First-principles data

Crystal; Symmetry; System; Functional; Remark; Result; experiment
(001)-oriented rock salt lead monotelluride surface; -; 12.9 Å thick; TPSS; doubtful: the k-points may have missed a band edge, or a crossing of bands; electron affinity 3.4 eV; PbTe (cubic, Fm-3m): electron affinity = 4.6 eV (298 K)
(11-20)-oriented AlBAsSb surface; No. 160; 7.8 Å thick; r2SCAN+D3(BJ); doubtful: it includes the strain energy of another functional's geometry; specific surface energy 0.4 J m⁻²; -